First-principles data

| formula | symmetry | case | theory | remark | result |
|---|---|---|---|---|---|
| metal-insulator-metal stack (amorphous HfO₂, TaN(001) electrodes, O excess of 4.8 atoms/nm²) | - | O atom (bonded to 4 Hf at 2.06 to 2.56 Å; 3.8 Å into the amorphous HfO2 from the electrode's outer plane) in a stack | LAK ΔSCF on r2SCAN geometries | atoms' shifts narrowly missed their lab check; one small model of the interface; the stack has a lower, rebuilt form; the oxide's binding energies are probably too high | core-level O 1s binding energy (from the Fermi level, calibrated to one measured line) 531.41 eV |
| Si–N bond rupture upon HF attack on the silicon nitride model compound Si(NHSiH₃)₂(NH₂)-NHSiH₃ in aqueous media | - | extra explicit waters: 3, etchant: 1 M, mechanism: associative | LC-ωPBE-D3(BJ)/SMD//B3LYP-D4 | this method missed its lab check; probably overstates the barrier, as another protonated group would leave first; ωB97M-V's Si-N barriers are far below those from measured etch rates | Gibbs energy barrier at 25 °C (largest rise from the reactants or any minimum reached first) 64.7 kJ/mol; log10 of the Eyring rate per bond in s⁻¹ (25 °C, 1 mol/L of etchant) 1.5 |
| reaction MoH2Cp2* → MoH2(cyclo[CCHCHCHCH])(Cp)* + H* on Mo(110) precovered with 11.4 H per nm² | - | lateral cell area: 1.75 nm² | harmonic transition-state theory on RPBE//rev-vdW-DF2 | an adsorbed state may be short-lived; the barrier may be far too high, as the path may not begin at the reactant's lowest pose; may be too fast, as any rise to the separated fragments isn't counted | log10 of the forward rate constant in s⁻¹ (200 °C) 5.7; log10 of the forward rate constant in s⁻¹ (300 °C) 7.1; log10 of the forward rate constant in s⁻¹ (400 °C) 8.0 |
| amorphous InGaZnO₄ cooled from the melt at 3 K/ps | - | H atom (neighbours Zn at 1.64 Å (which has 3 O), In at 2.17 Å (5 O); nearest O at 2.58 and 2.75 Å) at an O vacancy holding one H (charge 0; as H on metal; the missing O was bonded to 2 In, 1 Ga and 1 Zn; nearest metals Zn at 1.9 Å, Ga at 1.9 Å, In at 2.0 Å, In at 2.4 Å and Zn at 3.2 Å) | LAK on r2SCAN geometries | a learned potential made the glass; it may ionize in a larger cell; this form is never the stable one in HSE06 | net s spin on the atom (in its PAW sphere) 0.047 electrons |
| Ge3≡Ge• dangling bond near the SiO₂/Ge(001) interface | - | 0.7 Å into the Ge from interface 1, total charge 0, reaction: Ge• + H2 → Ge-H + H | LC-ωPBE | one path at one site in one model; not checked against measurements | energy of the initial state relative to the neutral dangling bond alone and H2 in the gas 0.04 eV; energy of the transition state relative to the neutral dangling bond alone and H2 in the gas 1.38 eV; energy of the final state relative to the neutral dangling bond alone and H2 in the gas 1.24 eV; reaction energy from separated reactants to separated products 1.19 eV |
| Si_Ga defect in a free-standing GaSe monolayer | - | - | r2SCAN+rVV10 | one charge is never the lowest in HSE06 (negative U); such values missed their lab check | transition level above valence band (+1/0) 1.88 eV; transition level below conduction band (+1/0) 0.71 eV; transition level relative to the vacuum level (+1/0) -4.21 eV; transition level above valence band (0/-1) 1.95 eV; transition level below conduction band (0/-1) 0.64 eV; transition level relative to the vacuum level (0/-1) -4.13 eV |
| alpha-quartz SiO₂ | - | Au on the Si site, charge 0, spin 1/2, about C1 symmetry, nucleus: O with 1 Si at 1.65 Å and 1 Au at 1.88 Å, with the most spin | PBEsol on HSE06 geometries | the sign means little, as η is near 1 | quadrupole coupling eQVzz/h of ¹⁷O -7.18 MHz |
| gaseous MoBr(CO)4⁺ | - | singlet, cation of: bromotetracarbonylmolybdenum | B2GP-PLYP-D3(BJ)//ωB97X-D3(BJ) | a ground state's spin is unsure | electronic energy of the triplet relative to the singlet 0.29 eV |
| fcc Ir(111)/TiN(111)/fcc Ir(111) junction with 3 atomic layers of N-terminated rock-salt TiN | - | stack listed bottom to top, 16:13:16 surface unit cells, maximum strain 0.5%, twist between close-packed rows of successive crystals 14° then 14°, leads aligned | RPBE | the same calculation in r2SCAN missed its lab check; an idealized interface | work of adhesion (between the TiN and the upper Ir) 1.76 J/m² |
| amorphous mixed oxide of indium, gallium and zinc in the atomic proportions 1:1:2 | - | In atom (bonded to 3 O and 1 H; to 4 O without the defect; 1.80 Å from the defect) at an O vacancy holding two H (charge +2; as one H on metal and a hydroxyl; the missing O was bonded to 1 In, 1 Ga and 2 Zn; nearest metals In at 2.0 Å, Zn at 2.2 Å, Zn at 2.4 Å, Ga at 2.6 Å and Zn at 3.5 Å) | r2SCAN | such values missed their lab check, which had only other elements; a learned potential made the glass; includes a lasting rearrangement of the glass; the sign means little, as η is near 1 | quadrupole coupling C_Q of ¹¹⁵In 112 MHz; field-gradient asymmetry η 0.90 |
| a-HfO₂ with an OH site density of 6.7 sites/nm² | - | thiophene adsorbed, slab cell with a surface area of 1.19 nm² | transition-state theory on ωB97M-V//r2SCAN+rVV10 | not checked against measurements; one patch of a glass that a learned potential made | Arrhenius activation energy of molecular desorption (250 °C) 0.75 eV; log10 of the rate constant of molecular desorption in s⁻¹ (150 °C) 6.9; log10 of the rate constant of molecular desorption in s⁻¹ (250 °C) 8.6; log10 of the rate constant of molecular desorption in s⁻¹ (350 °C) 9.8; log10 of the rate constant of molecular desorption in s⁻¹ (450 °C) 10.6 |
| NH/Mo₅Si₃(110) adlayer system with Si termination | - | lateral cell area: 1.01 nm² | rev-vdW-DF2 | not checked against measurements | mean formation energy per adsorbate (1.0 per nm², against NH3(g) and H2(g)) -0.91 eV; mean formation energy per adsorbate (4.0 per nm², against NH3(g) and H2(g)) -0.73 eV; mean formation energy per adsorbate (6.0 per nm², against NH3(g) and H2(g)) -0.64 eV; mean formation energy per adsorbate (8.0 per nm², against NH3(g) and H2(g)) -0.60 eV; mean formation energy per adsorbate (9.9 per nm², against NH3(g) and H2(g)) -0.51 eV |
| cubic Rh | Fm-3m, no. 225 | freestanding 0.66 nm thick membrane with (111) surface orientation, made, slab of 3 atomic layers, ordered Cl adlayer (8 atoms/nm²) on the top surface | PBEsol on rescaled r2SCAN geometries | not checked against measurements; the adsorbed atoms are so close that they probably repel and overlap | adsorption energy per Cl atom (against ½ Cl2, negative if bound, without zero-point energy) -1.41 eV |
| hydroxyl-covered monoclinic ZrO₂(-111) with a bridging OH density of 4.5 × 10¹⁴ cm⁻² | - | C atom (in C6H6N; bonded to H and 2 C; one of 4 alike) of the adsorbed product of the step OH* + aniline → NHPh* + H2O, areal coverage of 0.75 per square nanometer | r2SCAN ΔSCF on r2SCAN+rVV10 geometries | its lab check passed, but had no case like this; the product may have lower forms | core-level C 1s binding energy (from the vacuum level of the adsorbate-free surface, calibrated to one measured line) 288.78 eV |
| NO(ads) on TiN(100) with N/Ti termination | - | - | RPBE//rev-vdW-DF2 | the same calculation in rev-vdW-DF2 missed its lab check | adsorption energy (negative if bound) -1.25 eV; formation energy (against NH3(g), H2O(g) and H2(g)) 2.84 eV |
| the gas-phase reaction Ni(iPrCp)2 → Ni(iPrCp) + iPrCp | - | - | ωB97M(2)//PBE0-D3(BJ) | not checked against measurements | bond dissociation enthalpy at 298 K 373.7 kJ/mol |